Calculations on Zr4Ag (space group I4/m) with GGA-PBEsol yield a density of states N(E) averaged over approximately E_F ± 0.2 eV of 1.078 states/eV per atom.

With vdW-DF-cx, we obtain for a Hg-on-Cd substitution in chalcopyrite cadmium silicon arsenide (space group I-42d) (1 out of 10) (remark: doubtful: it includes the strain energy of another functional's geometry) a substitution energy of 0.5 eV.

Calculations on Pb substituting for Al (site 1 of 3) in Ag4Al3 (space group I4mm) (1 in 15) with HSE yield a density of states N(E) averaged over approximately E_F ± 0.4 eV of 0.295 states/eV per atom.

With DFT-LDA, we obtain for a neutral Ag-on-Ti antisite defect in Ag3InTiSe4 (space group P-43m) (supercell of 36 atoms) a calculated widest gap in the density of states around E_F of 0.804 eV and a calculated gap between the highest occupied and lowest unoccupied levels of 0.033 eV.

Calculations on Mo2CoIr2Si4 (space group Imm2) with r²SCAN yield a mass density of 9.015 g/cc, an average nearest-neighbor distance ⟨d_NN⟩ of 2.394 Å, a cell parameter a of 4.035 Å, a unit cell dimension b of 11.91 Å, a c lattice constant of 5.731 Å and an average distance between Co and its 8 nearest neighbours of 2.385 Å.

Calculations on a Ge-on-Se substitution in wurtzite zinc selenide (1 out of 18) with r²SCAN (remark: doubtful) yield a calculated widest gap in the density of states around E_F of 0.692 eV. As measured, undoped ZnSe (wurtzite, P63mc) has a band gap of 2.8 eV (300 K, direct).

Calculations on Ag2AuVSe4 (space group P-42m) with TPSSh (remark: doubtful: it includes the strain energy of another functional's geometry) yield an E_mix (ref. Au3VSe4 and Ag3VSe4, both P-43m) of -2.578 meV per atom.

Calculations on a Sb-on-As substitution in U3As4 (space group I-43d) (1 out of 16) with GGA-PBEsol yield a substitution energy of 1.1 eV.

Calculations on a neutral Y-site vacancy in Mg3Y2Co2 (space group Cmmm) (supercell of 35 atoms) with r²SCAN yield a density of states N(E) averaged over approximately E_F ± 0.4 eV of 0.652 states/eV per atom, a degree of spin polarisation around E_F of -20.79 %, a net magnetic moment of the simulation cell (spin only) of 8.444 Bohr magnetons and a maximum local spin moment of 1.630 Bohr magnetons.

Calculations on Y5Mo2S12 (space group C2/m) with DFT-LDA (remark: doubtful: a missing or small moment may come from starting with too little spin, or none) yield a density of states N(E) averaged over approximately E_F ± 0.4 eV of 0.329 states/eV per atom.

Calculations on a Cd-on-Al substitution in MoCuAl4 (space group I4/mmm) (1 out of 16) with HSE yield a substitution energy of 0.9 eV.

With PET-OMat-S (machine-learned potential), we obtain for WCr5 (space group P-1) a G_Hill of 114.6 GPa, a Young's modulus (Voigt–Reuss–Hill average) of 294.0 GPa, a Poisson's ratio (Hill) of 0.283, a polycrystalline longitudinal elastic wave velocity v_l of 6.186 km/s, a transverse elastic wave velocity in the polycrystal of 3.404 km/s and a Debye temperature (elastic) of 487.7 K.